* amorphous SiO2 with 1.4 free OH per nm², etch step (*O)2SiF2 + HF(g) + H2O(g) → (*O)SiF3 + *OH + H2O(g) (HF breaking the Si-O back bond, with H2O as the proton's relay; once the site has reacted with 1 HF), at the Si that starts bonded to F at 1.58, F at 1.58, O at 1.59 and O at 1.61 Å, whose 1.61 Å bond breaks, 1.45 nm² cell: r2SCAN+rVV10 (remark: one patch of a glass that a learned potential made; one site of one small amorphous model; the surface is metastable, as it has a lower form) zero-point correction to the activation barrier (from the adsorbed state) -0.03 eV, zero-point correction to the transition-state energy (relative to the separated reactants) 0.15 eV, zero-point correction to the co-adsorption energy of both molecules before reaction 0.18 eV